Simulation summary

* rhombohedral AuFeF₆ (R3̄): BLYP net magnetic moment μ 0.38 μB/atom
* In4BSb5 (Imm2): PET-OMAD-S (machine-learned potential) lowest zone-center optical phonon frequency (negative if imaginary) 31.21 1/cm